Simulation summary

According to HSE06, ferroelectric orthorhombic ZrO₂ (space group Pca21) with 1.56% of the anion sites occupied by N and 1.56% by H (σ = 0, Zr₃₂O₆₂NH simulation cell, monodomain, direction 1 = longest axis, direction 3 = +P defined from the fluorite structure) (remark: not checked against measurements) has a piezoelectric strain coefficient d33 of -1.1 pm/V, a piezoelectric strain coefficient d31 of -3.9 pm/V, a piezoelectric strain coefficient d32 of -2.6 pm/V, a piezoelectric strain coefficient d15 of -3.6 pm/V, a piezoelectric strain coefficient d24 of 6.9 pm/V and a d33,f of a substrate-clamped film along the c axis of -3.00 pm/V.